Simulation summary

- C2H5 adsorbed on Ir(111) precovered with 4.8 I per nm², 1.03 nm² cell: rev-vdW-DF2 net Bader charge of the adsorbate -0.15 e, ΔΦ_ads 0.00 eV, top harmonic vibrational frequency of the adsorbed species 3019 cm⁻¹
- SiH4 on Ni/Si-terminated NiSi(111) with 1.9 dmap nm⁻² preadsorbed, 1.54 nm² cell, dmap: 1-dimethylamino-2-propoxide: rev-vdW-DF2 (remark: an adsorbed state may be short-lived; the layer has a lower arrangement that the search missed) net Bader charge of the adsorbate -0.07 e, ΔΦ_ads 0.54 eV, top harmonic vibrational frequency of the adsorbed species 2112 cm⁻¹
- H2 adsorbed on Si-terminated tetragonal WSi2(112) precovered with 8.0 Cl per nm², 1.24 nm² cell: rev-vdW-DF2 (remark: the surface itself rearranges; the layer has a lower arrangement that the search missed; may include a further rebuilding of the surface) net Bader charge of the adsorbate 0.00 e, ΔΦ_ads -0.04 eV, top harmonic vibrational frequency of the adsorbed species 4286 cm⁻¹
- SiF3* on Mo3Si(110) (Si-terminated) with 14.8 F per nm² pre-adsorbed, supercell area of 1.35 nm²: rev-vdW-DF2 (remark: the surface itself rearranges; the layer rearranges into a higher form than its reference, and a lower one may exist; the layer has a lower arrangement that the search missed; may include a further rebuilding of the surface) net Bader charge of the adsorbate 0.00 e, ΔΦ_ads -0.01 eV, top harmonic vibrational frequency of the adsorbed species 933 cm⁻¹
- TaF5(ads) on TaSi2(10-12) with Si termination and a precoverage of 15.7 Si/nm², supercell area of 1.53 nm²: rev-vdW-DF2 (remark: the surface itself rearranges; the layer rearranges into a lower form than its reference; an adsorbed state may be short-lived; the layer has a lower arrangement that the search missed; the layer is metastable) net Bader charge of the adsorbate -0.56 e, ΔΦ_ads 0.26 eV, top harmonic vibrational frequency of the adsorbed species 694 cm⁻¹
- NF3/GaN(0001) with NH2 and NH3 on the top-layer Ga atoms in a 3:1 ratio, non-dissociative adsorption, θ = 0.95 nm⁻²: r2SCAN+rVV10 (remark: the slab has an unscreened polarization field) net Bader charge of the adsorbate -0.02 e, adsorption-induced vacuum level shift 0.04 eV
- MoCl4(ads) on CO-precovered Mo(110) with a CO areal density of 10.7 × 10^14 cm⁻², supercell area of 1.12 nm²: rev-vdW-DF2 (remark: it may split as it lands; a ligand has nearly left the adsorbed molecule) net Bader charge of the adsorbate 0.41 e, ΔΦ_ads -0.56 eV, top harmonic vibrational frequency of the adsorbed species 421 cm⁻¹
- SiMe3Cl adsorbed on fluorinated hexagonal La2O3(0001), with 15.0 F per nm², non-dissociative adsorption, θ = 0.83 nm⁻²: r2SCAN+rVV10 (remark: one of several forms of this termination; the surface is metastable, as it has a lower form) net Bader charge of the adsorbate 0.05 e, adsorption-induced vacuum level shift -0.66 eV